First-principles data

4H-silicon carbide (P6_3mc), O_i–Sc_Si pair, 4H polytype, charge 0, spin 1/2, on the quasi-cubic site of Si, about Cs symmetry, nucleus: Si with 4 C at 1.84 to 1.93 Å, 4.8 Å from the atom with the most spin | hybrid DFT (HSE06) (remark: the isotropic part lacks core polarization) | ²⁹Si HFC Axx (principal value of smallest magnitude) -6.04 MHz | ²⁹Si principal hyperfine coupling constant (intermediate in magnitude) -6.24 MHz | largest-magnitude principal value of the ²⁹Si hyperfine tensor -10.9 MHz